DFT results

[r2SCAN] •As≡Ga2Al dangling bond with an added F, near the Al2O3/GaAs(001) interface with As termination, depth 1.0 Å in GaAs from interface 2, between its lower As-terminated (001) face and Al2O3 (remark: one site in one model; a lower structure may be missing; the passivant doesn't stay bonded at the defect; includes a wider rearrangement of the stack; the defect moves or rebonds away from this site; the same calculation in HSE06 missed its lab check): transition level above valence band of GaAs (-1/-2) = 0.56 eV
[HSE06] As on Ga's site near the interface of HfO2 on GaAs(110), 1.1 Å into the GaAs from interface 2, the lower (110) face of GaAs against HfO2, at a site bonded to 3 As + 1 O (remark: one site in one model; a metastable level; includes a wider rearrangement of the stack; the defect moves or rebonds away from this site; not converged with the cell's size; this method missed its lab check): transition level above valence band of GaAs (-1/-2) = 0.61 eV, transition level below conduction band of GaAs (-1/-2) = 0.64 eV, transition level above valence band of amorphous HfO2 (-1/-2) = 3.72 eV, transition level below conduction band of amorphous HfO2 (-1/-2) = 1.83 eV